Computed values

Within HSE06 ΔSCF on r²SCAN geometries, an O atom (of a hydroxyl; neighbours Zn at 2.02 Å (which has 5 O), Zn at 2.08 Å (4 O), In at 2.39 Å (6 O); H at 0.979 Å; 0.98 Å from the defect) at interstitial H (charge +1; as a hydroxyl; nearest metals Zn at 2.4 Å, Zn at 2.5 Å, Zn at 2.5 Å, In at 2.7 Å and Ga at 2.9 Å) in amorphous InGaZnO4 (a-InGaZnO4) (remark: a learned potential made the glass; without the cell's charged background, about 0.2 eV higher per unit of positive charge) is found to have an O 1s chemical shift in binding energy, referenced to the average of all O sites in the defect-free film of 1.13 eV.